neutral OV in zinc-blende SiC at a lattice strain of (−0.3, −0.3, 0)% by ΔSCF r²SCAN with Berry-phase dipoles -> Stark dipole (z component) -0.635 D
neutral SV center in 3C-SiC by VASP (PBE, k-mesh) -> Stark dipole (z component) -0.382 D